Simulation summary

KScVO4F in Pna21 by r2SCAN meta-GGA => bulk modulus K 48 GPa
CuCoO2 delafossite, temperature: 300 by r²SCAN+U => κ_L along c at 300 K (r2SCAN+U, phonon BTE) 106.55 W/(m K)